Calculated properties

When an arsenic vacancy (V_As) in GaAs (charge -1, atom: Ga with 4 As at 2.44 to 2.47 Å, 4.8 Å from the defect) is calculated with HSE06 ΔSCF on r2SCAN geometries (remark: such values missed their lab check, which had only other elements; one k-point can split like atoms by about 0.3 eV), the E_B(Ga 2p) − E_B(Ga 2p, perfect crystal) is -0.32 eV.
We ran HSE06 ΔSCF on r2SCAN geometries on a metal with a share of the trapped electrons at an O vacancy (charge 0) in amorphous oxide with a metal composition of In:Ga:Zn = 5:1:3 (remark: not checked against measurements; a learned potential made the glass) and found that its Ga 2p binding energy minus its mean value in the defect-free film (averaged over 4 Ga sites) is -0.31 eV, its Ga 2p BE shift vs. the defect-free film's Ga mean (lowest of 4 Ga sites) is -0.85 eV, its Ga 2p core-level binding energy shift relative to the Ga average in the defect-free film (maximum over 4 sites where the atom is Ga) is 0.00 eV and its 1σ spread of the Ga 2p core-level binding-energy shift over 4 sites where that atom is Ga is 0.40 eV.
When a Ga atom (neighbours O at 1.82, 1.86 and 1.94 Å; H at 1.56 Å; nearest metal Ga at 3.02 Å; 1.56 Å from the defect) at an O vacancy holding one H (charge +1; as H on metal; the missing O was bonded to 3 Ga; nearest metals Ga at 1.8 Å, Ga at 2.3 Å, Ga at 2.8 Å, Ga at 3.0 Å and Ga at 3.1 Å) in amorphous In-Ga-Zn oxide (In:Ga:Zn = 1:4:1) is calculated with HSE06 ΔSCF on r2SCAN geometries (remark: not checked against measurements; a learned potential made the glass; without the cell's charged background, about 0.2 eV higher per unit of positive charge), the ΔE_B(Ga 2p) with respect to the pristine-film Ga average is 0.08 eV.
We ran HSE06 ΔSCF on a Ga atom (bonded to 3 N at 1.87 to 1.89 Å; 0.0 Å from the defect's centre; 1.1 Å into the GaN from the interface at the Ga face (0001) of GaN) at a Ga dangling bond (backed by three N) (charge +1; 1.1 Å into the GaN from the interface at the Ga face (0001) of GaN) in a stack of GaN with SiO2 films on its polar faces (remark: atoms' shifts narrowly missed their lab check; one small model of the interface) and found that its Ga 2p XPS peak shift towards higher binding energy from the mean peak position inside defect-free GaN is 1.42 eV.